compound & space group & system & functional & result \\
\hline
Ag$_{2}$In & Immm & - & PET-OMat-S (machine-learned potential) & formation energy -0.04 eV per atom \\
NbNiP$_{2}$ & P6$_{3}$/mmc & - & DFT-HSE06 & formation energy -0.85 eV per atom \\
ordered LuTa$_{0.5}$Nb$_{0.5}$O$_{4}$ & P2 & - & DFT-PBEsol & mean electronic relative permittivity 4.973; long-wavelength refractive index (mean over directions) 2.230 \\
sodium hexachlorozirconate(IV) & R$\bar{3}$ & - & HISS+SOC & theoretical band gap 5.70 eV \\
Cd$_{2}$MgSSe$_{2}$ & Cmc2$_{1}$ & - & SOGGA11 & hole mass (harmonic mean over directions) 0.603 m_e \\
GeO$_{4}$Ti & I$\bar{4}$m2 & 1 + 1 superlattice & DFT-PBEsol & volume 11.1 Å³ per atom \\
zinc-blende BeS & F-43m & -1.5% biaxial strain in the (111) plane & QSGW & theoretical smallest direct gap 7.623 eV \\
Cs6Te2SeS & P3 & - & DFT-r2SCAN & static dielectric constant 7.3 \\